Task: estimate the PBEsol on rescaled r²SCAN geometries result for iridium monosilicide (Pnma) (remark: not checked against measurements).
Answer: bulk ballistic conductance per area at 300 K (along [010]) 0.693 ×10¹⁵ S/m²

Task: estimate the r²SCAN with semicore states result for an In atom (bonded to 5 O at 2.04 to 2.25 Å) (the lower in coupling of 2 such) in In-Ga-O in the amorphous phase (In:Ga at. ratio 3:1) (quenched structure 1, no defects) (remark: such values missed their lab check, which had only other elements; a learned potential made the glass; the sign means little, as η is near 1).
Answer: quadrupole coupling C_Q of ¹¹⁵In 243 MHz

Q: What does PBEsol on HSE06 geometries give for Zn on Si's site next to Zn on Si's site in diamond cubic Si (Fd-3m) (charge +1, spin 1/2, about C2h symmetry, nucleus: Si with 4 Si at 2.34 to 2.36 Å, 2.34 Å from the atom with the most spin, mean of 4 alike) (remark: probably depends on the cell's size; sensitive to the k-mesh)?
A: The net spin on the atom (in its Voronoi cell) is 0.012 electrons.

Task: estimate the HSE06 on r²SCAN+rVV10 geometries result for a bilayer of WSSe (S-W-Se from the bottom) in AbA CbC stacking (sites labeled bottom to top, uppercase for anions and lowercase for cations) (remark: not checked against measurements).
Answer: valence band maximum relative to the vacuum above (at Γ) -4.711 eV, share of the valence band maximum on layer 1 from the bottom 84 %, share of the valence band maximum on layer 2 from the bottom 16 %, conduction band minimum relative to the vacuum above (at K) -3.263 eV, share of the conduction band minimum on layer 1 from the bottom 0.00 % and share of the conduction band minimum on layer 2 from the bottom 100 %

Q: What does r²SCAN give for Al replacing In, plus added H, near the interface of an amorphous Al₂O₃ layer on amorphous In₃GaZn₂O₈ (distance from interface 1 into the amorphous Al₂O₃: 0.1 Å) (remark: one site in one model; one charge is only metastable; the glass itself may hold the carrier; its depth differs with its charge; the same calculation in HSE06 missed its lab check)?
A: The transition level above valence band of amorphous In3GaZn2O8 (+3/+2) is -0.03 eV.

Task: estimate the HSE result for interstitial As (Asᵢ) in zincblende silicon carbide (remark: a lower state may be missing; the guest may have taken a host atom's site; this method missed its lab check).
Answer: transition level above valence band (+2/+1) 1.17 eV and transition level below conduction band (+2/+1) 1.05 eV

Q: What does HSE06 on r²SCAN geometries give for an O atom (bonded to 2 In, 1 Ga and 1 Zn; 3.60 Å from the defect) at an O vacancy (charge 0; the missing O was bonded to 3 In and 1 Zn; nearest metals Zn at 1.7 Å, In at 1.8 Å, In at 2.6 Å, In at 3.1 Å and In at 3.3 Å) in a-InGaZnO₄ cooled at a rate of 3 × 10¹² K/s (remark: such values missed their lab check; a learned potential made the glass)?
A: The quadrupole coupling C_Q of ¹⁷O is 1.76 MHz.

Q: What does r²SCAN on r²SCAN+rVV10 geometries give for the reaction Al-N + HBr → Al-Br + H-N of one molecule with one Al-N bond in amorphous AlN (at one 1.86 Å bond picked for a low transition state, with the attacked Al bonded to 4 N, and the leaving N to 4 Al at angles of 86°, 107° and 162° to the bond) (remark: the same calculation in r2SCAN+rVV10 missed its lab check on reaction energies; a learned potential made the glass; other bonds change too; the search is unsure in glasses with a metal; the molecule falls apart with no barrier; the attacked bond doesn't fully break)?
A: The reaction energy (from the free gas and the empty glass, negative if favourable) is 0.55 eV.